First-principles data

Q: What does r2SCAN give for Ti₃Sn(210) (space group Pm3̄n)?
A: The electron work function is 4.02 eV.

Task: estimate the PBEsol result for the (101) surface of FeGe2 (space group I4/mcm).
Answer: electron work function 4.52 eV

Q: What does r2SCAN give for Ta₃Si(110) (space group P4₂/n)?
A: The electron work function is 3.75 eV.

Task: estimate the r2SCAN result for V₂Os₂H₃(010) (space group Pbam).
Answer: electron work function 4.14 eV

Q: What does r2SCAN+rVV10 give for Ca₃Bi₂O(110) (space group Cmcm)?
A: The electron work function is 3.95 eV.

Task: estimate the r2SCAN+rVV10 result for the (11-20) surface of K2Hg3Sn2 (space group R-3m).
Answer: electron work function 2.82 eV

Task: estimate the r2SCAN+rVV10 result for the (100) surface of Li5Cd2In2Bi5 (space group C2/m).
Answer: electron work function 3.90 eV

Q: What does r2SCAN give for La₅RuTl₂(100) (space group Pbam)?
A: The electron work function is 2.57 eV.

Q: What does r2SCAN give for Bi₂NiO₆(110) (space group P4₂/mnm)?
A: The electron work function is 6.52 eV.

Task: estimate the r2SCAN result for YThCrCoSi₄(105) (space group Pmmn).
Answer: electron work function 3.92 eV

Q: What does r2SCAN give for Be₄BP(101) (space group Pnma)?
A: The electron work function is 3.69 eV.

Q: What does r2SCAN give for the (11-20) surface of Cr3Al2Ge (space group P-3m1)?
A: The electron work function is 4.63 eV.

Task: estimate the r2SCAN result for Mn₃B₄(015) (space group Immm).
Answer: electron work function 4.59 eV

Task: estimate the PBEsol result for LaCoC(113) (space group P4₂/mmc) (nonmagnetic calculation).
Answer: electron work function 2.63 eV

Q: What does r2SCAN+rVV10 give for Cr₂Mn₃(112) (space group I4/mmm)?
A: The electron work function is 4.24 eV.

Task: estimate the r2SCAN result for FeNi₂Ge₃(011) (space group Pnma).
Answer: electron work function 4.75 eV

Task: estimate the r2SCAN+rVV10 result for BaSbSeS₂(100) (space group P2₁/c).
Answer: electron work function 3.71 eV

Task: estimate the r2SCAN+rVV10 result for AgSbSe(011) (space group P1̄).
Answer: electron work function 4.97 eV

Q: What does r2SCAN give for Rh₂CoGa(110) (space group Fm3̄m)?
A: The electron work function is 4.74 eV.

Q: What does r2SCAN give for the (0001) surface of Sr3Ni2H9 (space group P-3m1)?
A: The electron work function is 1.49 eV.

Q: What does r2SCAN give for the (110) surface of W2Fe6C (space group Pmmm)?
A: The electron work function is 4.90 eV.

Q: What does r2SCAN+rVV10 give for Cr₂Mn(112̄0) (space group P3̄m1)?
A: The electron work function is 4.76 eV.

Q: What does r2SCAN give for B2 VRu(110) (space group Pm3̄m)?
A: The electron work function is 4.80 eV.

Task: estimate the r2SCAN result for Ba₄Mn₆BiSbAs₆(001) (space group Immm).
Answer: electron work function 4.56 eV

Q: What does r2SCAN give for TiVZn₆(110) (space group Fm3̄m)?
A: The electron work function is 4.16 eV.

Task: estimate the r2SCAN result for MnAl₃(110) (space group Pm3̄m).
Answer: electron work function 4.16 eV

Task: estimate the r2SCAN+rVV10 result for ordered Ba₀.₂₅Sr₀.₇₅AgBi(511̄) (space group C2/m).
Answer: electron work function 3.49 eV

Q: What does r2SCAN give for the (11-20) surface of Ti2Sn (space group P63/mmc)?
A: The electron work function is 4.29 eV.

Task: estimate the r2SCAN result for WTc₄(121) (space group I4/m).
Answer: electron work function 4.86 eV

Task: estimate the r2SCAN result for ScRe₂C₂(011̄2) (space group P3̄m1).
Answer: electron work function 3.91 eV

Q: What does LDA give for the (210) surface of rock-salt ThN (space group Fm-3m)?
A: The electron work function is 2.67 eV.
When ThN (Fm-3m) is measured, the work function is 3.1 eV.

Q: What does r2SCAN give for MnCo₃Ga₄(103) (space group P4/mmm)?
A: The electron work function is 4.49 eV.